DFT results

When the reaction Al (second layer) + Si (top layer) → Al (top layer) + Si (second layer) (direct exchange between the top two layers; the two bonded atoms swap places directly, with no adatom or vacancy to help) on clean Si(001)-(2×1) surface, ε$_{xx}$ = ε$_{yy}$ = −1.5% (2.29 nm² cell) is calculated with RPBE//r2SCAN+rVV10 (remark: not checked against measurements; the reference surface relaxed to a lower form), the reaction energy is -0.38 eV and the reaction energy (to the product, at the best site found) is -0.48 eV.

We ran RPBE//rev-vdW-DF2 on MoOCl$_{4}$* + Si* → MoOCl$_{3}$* + SiCl* on Si-terminated Mo$_{5}$Si$_{3}$(110) (remark: this method puts whole depositions too far uphill; a bond is so stretched that an adsorbate may be little more than its pieces) and found that its reaction energy (each species adsorbed separately) is -1.23 eV.

We ran rev-vdW-DF2 on the surface reaction Al(CH$_{3}$)$_{2}$Cl$_{2}$(ads) + TaCl$_{4}$(ads) → Ta(CH$_{3}$)Cl$_{4}$(ads) + Al(CH$_{3}$)Cl$_{2}$(ads) on Al-terminated Al$_{3}$Ta(110) (remark: this method puts whole depositions too far uphill; the program warned about an electronic state) and found that its reaction energy (each species adsorbed separately) is 0.38 eV.

We ran r2SCAN+rVV10 on the reaction Si-C + HF → Si-F + H-C of one molecule with one Si-C bond in Si$_{40}$C$_{44}$H$_{60}$ model of a-SiC:H at 42 at% H (at one 1.92 Å bond picked as typical, with the attacked Si bonded to 4 C, and the leaving C to 2 H and 2 Si at angles of 103°, 109° and 120° to the bond) (remark: this method missed its lab check on reaction energies; the glass is a bond-switching model) and found that its reaction energy (from the free gas and the empty glass, negative if favourable) is -0.16 eV.

We ran rev-vdW-DF2//r2SCAN+rVV10 on the reaction O-H* + MoCl5 → O-MoCl4* + HCl on amorphous Al2O3 with 7.2 OH per nm² (1.11 nm² cell) (remark: not checked against measurements; one patch of a glass that a learned potential made; the slab has a lower form) and found that its reaction energy (from the separated reactants to the separated products, with the surface annealed) is -1.41 eV.

When the reaction [C2H3O2]* + Mo(NtBu)2(NMe2)2 → NMe2* + [C2H3O2]Mo(NtBu)2(NMe2) (Mo(NtBu)2(NMe2)2 = bis(tert-butylimido)bis(dimethylamido)molybdenum) at a full inhibitor layer of acetic acid (bound by AcOH + NH2* → C2H3O2* + NH3; 4.3 per nm²), less one molecule per cell, on non-crystalline Si$_{3}$N$_{4}$ with 4.3 surface NH$_{2}$ and 4.3 surface NH per square nanometer (1.16 nm² cell) is calculated with ωB97M-V//r2SCAN+rVV10 (remark: not checked against measurements; its edge-sharing tetrahedra may be unusually reactive; one patch of a glass that a learned potential made; the slab has a lower form), the reaction energy (from the separated reactants to the adsorbed products) is -1.17 eV and the reaction energy (from the separated reactants to the separated products) is -0.29 eV.

We ran rev-vdW-DF2 on the reaction TiCpCl3* + SiH3* → TiCpCl2* + SiH3Cl* on Si-terminated C54-TiSi2(111) (remark: this method puts whole depositions too far uphill; a pose with a barely broken bond is lower) and found that its reaction energy (each species adsorbed separately) is 0.08 eV.

We ran rev-vdW-DF2 on the dissociation of adsorbed HfNBr$_{2}$ into adsorbed HfNBr and Br on the Hf/N-terminated HfN(100) surface (remark: this method puts whole depositions too far uphill; the program warned about an electronic state) and found that its reaction energy (each species adsorbed separately) is 0.44 eV.

We ran HSE06-D3(BJ)//r2SCAN+rVV10 on the reaction 2 As (top layer) → As2(g) + a dimer vacancy (desorption of a group V dimer) at the two atoms of one dimer (bare As and bare As) on bare c(4×4)β-reconstructed AlAs(001) surface (the dimer is the middle one of its block, 1.28 nm² cell) (remark: not checked against measurements; for the first to leave a perfect terrace) and found that its reaction energy (to the separated products) is 5.05 eV.

When the reaction CH3C(O)NCH* + O* → CH3C(O)NC* + OH* on Ir(111) is calculated with r2SCAN+rVV10//rev-vdW-DF2 (remark: not checked against measurements), the reaction energy (each species adsorbed separately) is 0.03 eV.

When the reaction O-H* + HfCp2Cl2 → O-Hf(C5H5)2Cl* + HCl (HfCp2Cl2 = dichlorobis(cyclopentadienyl)hafnium) at a full inhibitor layer of acetylacetone (enol) (bound by Hacac + OH* → C5H7O2* + H2O; 3.3 per nm²), less one molecule per cell, on amorphous HfO2 with 6.7 OH per nm² (1.19 nm² cell) is calculated with ωB97M-V//r2SCAN+rVV10 (remark: not checked against measurements; a spectator ligand has slipped on or left its metal; one patch of a glass that a learned potential made), the reaction energy (from the separated reactants to the separated products) is 2.60 eV.

We ran RPBE//rev-vdW-DF2 on the reaction SiI* + H* → HI* + Si* on Si-terminated TiSi(210) (axes b < c < a) (remark: not checked against measurements) and found that its reaction energy (each species adsorbed separately) is 0.76 eV.

We ran RPBE//rev-vdW-DF2 on the decomposition of surface-bound CH$_{3}$O to surface-bound HCHO and hydrogen adatom on Mo(110) (remark: not checked against measurements) and found that its reaction energy (each species adsorbed separately) is -0.08 eV.

We ran rev-vdW-DF2 on the dissociation of adsorbed CH$_{3}$C(O)CHCCH into adsorbed CH$_{3}$CCHCCH and O on the Al/Ir-terminated IrAl(110) surface (remark: not checked against measurements) and found that its reaction energy (each species adsorbed separately) is 0.12 eV.

When cyclo[C(CHCH$_{3}$)CHCHCHCHCH]* + * → cyclo[C(CHCH$_{2}$)CHCHCHCHCH]* + H* over Ru(10$\bar{1}$1) is calculated with r2SCAN+rVV10//rev-vdW-DF2 (remark: not checked against measurements), the reaction energy (each species adsorbed separately) is -0.67 eV.

We ran r2SCAN+rVV10 on the reaction N-H* + Hf(NO3)4 → N-Hf(NO3)3* + HNO3 on AlN(0001) slab in which three of every four top aluminum atoms carry NH$_{2}$ and the fourth carries NH$_{3}$ (1.00 nm² cell) (remark: not checked against measurements; the polar slab has an unscreened field) and found that its reaction energy (from the separated reactants to the separated products) is -0.32 eV.

We ran r2SCAN+rVV10//rev-vdW-DF2 on the dissociation of adsorbed CH$_{3}$NHCHCH into adsorbed CH$_{3}$NCHCH and H on the Co/Si-terminated CoSi(100) surface (remark: not checked against measurements; the slab's lower magnetic state isn't used) and found that its reaction energy (each species adsorbed separately) is -0.02 eV.

We ran r2SCAN+rVV10//rev-vdW-DF2 on CCHCHCHC(ads) → CHCHCHC(ads) + C(ads) on Rh(111) (remark: not checked against measurements; the slab's lower magnetic state isn't used) and found that its reaction energy (each species adsorbed separately) is 0.44 eV.

We ran RPBE//rev-vdW-DF2 on AlH(CH$_{3}$)$_{2}$I(ads) → AlH(CH$_{3}$)$_{2}$(ads) + I(ads) on Al-terminated γ-TiAl(110) (remark: this method puts whole depositions too far uphill; an adsorbate has partly split) and found that its reaction energy (each species adsorbed separately) is -0.30 eV.

We ran optB88-vdW//r2SCAN+rVV10 on the reaction O-H* + MoO2Br2 → O-MoOBr2(OH)* on a-WO$_{3}$ surface (4.1 OH nm⁻²) representing the native oxide of tungsten (1.46 nm² cell) (remark: not checked against measurements; includes a surface proton's move; one patch of a glass that a learned potential made) and found that its reaction energy (from the separated reactants to the adsorbed products, with the surface annealed) is -0.65 eV.

We ran RPBE//rev-vdW-DF2 on ring-opening of surface-bound cyclo[C(C)CCHCHCH] into CHCHCHC(C)C* on the nickel/silicon-terminated (111) facet of NiSi (remark: not checked against measurements; the surface itself rearranges) and found that its reaction energy (each species adsorbed separately) is 1.23 eV.

When the splitting of surface-bound SiF$_{3}$N(CH$_{3}$)$_{2}$ into surface-bound SiF$_{2}$N(CH$_{3}$)$_{2}$ and one fluorine adatom on the molybdenum/silicon-terminated (110) face of tetragonal MoSi$_{2}$ is calculated with optB88-vdW//rev-vdW-DF2 (remark: not checked against measurements), the reaction energy (each species adsorbed separately) is -0.49 eV.

We ran r2SCAN+rVV10 on the reaction Si-CH3 + HBr → Si-Br + CH4 of one molecule with one Si-CH3 bond in a-SiCN:H (39 at.% H, Si$_{36}$N$_{22}$C$_{28}$H$_{54}$) (lowest found in a search over such bonds) (remark: this method missed its lab check on reaction energies; the glass is a bond-switching model) and found that its reaction energy (from the free gas and the empty glass, with the by-product removed to the gas, negative if favourable) is -1.37 eV.

When the reaction chain-C6* → 2 CCC* on Al-terminated θ-CuAl2(001) (chain-C6: a chain of bare carbon atoms) is calculated with optB88-vdW//rev-vdW-DF2 (remark: not checked against measurements; the surface itself rearranges), the reaction energy (each species adsorbed separately) is 0.12 eV.